GaAs (F-43m), Ga on As's site at the As core of the 90° Shockley partial, Burgers vector 1/6⟨112⟩, line along ⟨110⟩, glide plane (111), core structure: glide set, with the double-period reconstruction, one defect per 16.0 Å of line by r2SCAN (remark: this method missed its lab check in Si; includes the potential of a charged line, which depends on the cell) => defect–dislocation binding energy at midgap E_F, q = -2 at the core and q = -1 in the bulk, positive for attraction 1.83 eV, E_b to the dislocation (q = -1, E_b > 0 attractive) 1.68 eV, E_b to the dislocation (q = -2, E_b > 0 attractive) 1.87 eV
the reaction HI* + O* → OH* + I* on Si-terminated CoSi2(111) by harmonic transition-state theory on r²SCAN+rVV10//rev-vdW-DF2 (remark: the same calculation in rev-vdW-DF2 missed its lab check on barriers) => base-10 logarithm of the per-site forward rate constant in s⁻¹ at 200 °C and unit coverages 12.7, base-10 logarithm of the per-site forward rate constant in s⁻¹ at 300 °C and unit coverages 12.8, base-10 logarithm of the per-site forward rate constant in s⁻¹ at 400 °C and unit coverages 12.8, log10 of the reverse rate coefficient in s⁻¹ per surface site at 300 °C, for unit coverages of the reacting species -3.8
aqueous equilibrium [Bi(H2O)8]³⁺ ⇌ [Bi(OH)(H2O)5]²⁺ + 2 H2O + H⁺ by r²SCAN-D4/SMD//B3LYP-D4 with no outer waters and a literature proton hydration energy (remark: the same calculation in ωB97M-V/SMD missed its lab check; the method's mean absolute error on like measurements is 4.0 log units) => acidity constant pK_a at 25 °C -1.6
C₉₆H₅₄ model of a-C:H at 36 at% H, one CO2 molecule, at one cell's bottleneck, in a ring of 17 C atoms, centred 1.46 Å from the nearest atom of the undisturbed glass, closest contact O to H 1.98 Å by transition-state theory on r²SCAN+rVV10 (remark: not checked against measurements; the glass is a bond-switching model; may hold only below about 10^4 Pa; for the intact gas, which may also react with the glass; uncertain by an order of magnitude or more; a real film may be far more permeable) => log₁₀[P/(mol m⁻¹ s⁻¹ Pa⁻¹)] (that cell, dilute gas, 25 °C) -48.0